Calculated properties

Sn2PtS5Se in Cm
functional: PBE+D3(BJ)
cell length a: 18.94 Å
cell length b: 3.678 Å
c-axis lattice parameter: 5.546 Å
mass density: 5.777 g/cc
average nearest-neighbor distance: 2.476 Å
lattice parameter β (conventional cell): 90.75 °